First-principles data

[DFT-r2SCAN] Ni2Co3RuSi4 [P2/m, #10]: density = 7.078 g/cm³, mean distance to the nearest neighbour = 2.311 Å, lattice constant a = 4.988 Å, lattice constant b = 3.689 Å, lattice constant c = 6.473 Å, β of the conventional cell = 90.54 °
[SG4] AuCu2Zn, (100)-oriented film, about 8 Å thick, with Ag for the outermost Au (remark: doubtful): density of states within about 0.2 eV of the Fermi level = 0.306 states/eV per atom
[PBEsol+DMFT] (11-20) Ni3Fe surface [R-3m, #166], 3.7 Å film: largest lasting moment of a d shell in the paramagnet = 2.744 μB, largest instantaneous moment of a d shell = 2.898 μB
[DFT-r2SCAN] (10-11) RuIr3 surface [P63/mmc, #194], 9.6 Å film: density of states within about 0.2 eV of the Fermi level = 1.125 states/eV per atom
[DFT-r2SCAN] YV6Sn6 [P6/mmm, #191], In atom occupying a Sn lattice site (In_Sn) (6-fold site), 16.7% In: density of states within about 0.4 eV of the Fermi level = 0.635 states/eV per atom
[r2SCAN+D3(BJ)-ATM] Ca2Ir2O7 [I41/amd, #141]: density of states within about 0.4 eV of the Fermi level = 0.645 states/eV per atom
[PBEsol+DMFT] C15 TaCo2 [Fd-3m, #227], Ru atom occupying a Co lattice site (RuCo), 1 in 16: largest lasting moment of a d shell in the paramagnet = 0.296 μB, largest instantaneous moment of a d shell = 1.521 μB
[DFT-r2SCAN] (100) CaZn2GaSi surface [I-4m2, #119], 8.0 Å film: mean distance to the nearest neighbour = 2.655 Å, distance between the film's outermost nuclei = 6.654 Å, shortest distance between two atoms = 2.498 Å